Computed values

At the r2SCAN meta-GGA level, N on O's site near the interface of monoclinic HfO2(001) on amorphous SiO2 (0.5 Å into the monoclinic HfO2 from interface 2, at a site bonded to 2 Hf + 1 Si) (remark: one site in one model; the same calculation in HSE06 missed its lab check) shows a trap level Et(0/-1) above EV of monoclinic HfO2 of 1.45 eV.